Computed values

| Formula | Method | Remark | Resistance-area product [fΩ m²] | Mean electron reflection probability [%] | Specific Landauer conductance (per unit area) [×10¹⁵ S/m²] |
|---|---|---|---|---|---|
| hcp Re twin boundary with twin plane (31-42) | r2SCAN + Landauer transport | this method missed its lab check; may not be converged | 1.71 | 66.3 | 0.3875 |